DFT results

- α-cristobalite SiO2(101) with 4.9 single silanols per nm², surface O atom (bonded to Si, and to Mo of the adsorbate; 0.3 Å below the adsorbate-free surface's top heavy atom) beside the adsorbed product of the step O-MoCl4* + BEt3 → O-MoEtCl3* + BEt2Cl (earlier: MoCl5 binds at O-H and loses Cl as HCl), coverage 0.61 per nm²: r2SCAN+rVV10 (remark: the product may have lower forms) O–Si bond length 1.65 angstrom, d(O–Mo_ads) 1.81 angstrom
- β-Si3N4(0001) surface with 6.0 OH and 6.0 NH groups per nm², surface O atom (bonded to Si, and to Hf of the adsorbate; accepting an H bond from N; 0.1 Å above the adsorbate-free surface's top heavy atom) beside reacted Hf(NMe2)4 (turned into C8H25HfN4 (with H from the slab, on O)), adsorption density 0.67 nm⁻²: r2SCAN+rVV10 (remark: the surface is metastable, as it has a lower form; other products may be lower) O–Si bond length 1.60 angstrom, d(O–Hf_ads) 2.16 angstrom, H···A contact length of the accepted hydrogen bond (D = N) 1.89 angstrom
- H–Si(100)(2×1) with one Si–H bond per dimer atom, O atom (bonded to 2 Si of the surface) of reacted N2O (split into N2 (with no bond to the surface) and O (on Si)), adsorption density 0.85 nm⁻²: r2SCAN+rVV10 (remark: other products may be lower) d(O–Si_surf) 1.66 angstrom, height h above the top non-H atom of the adsorbate-free slab 0.7 angstrom